First-principles data

clean Ni(111), etch step CHF3(g) → CHF2 (on 1 Ni) + F (on 3 Ni) (CHF3 breaking its C-F bond), lateral cell area of 0.83 nm² by r2SCAN+rVV10 => fluorine-carbon distance in the transition-state geometry, for the bond that breaks 2.04 angstrom, lower bound on the imaginary-mode wavenumber of the transition state 379 cm-1